Calculated properties

[r2SCAN shifted to the HSE06 gap] Ag5BiS4 (Pmmn): calculated offset of the absorption onset above the band gap = 0.56 eV, direct absorption onset at α = 10 μm⁻¹ = 2.21 eV, α_dir(589 nm) = 8.8 per μm, ideal PCE at 0.5 μm absorber thickness (direct transitions only) = 16.3 %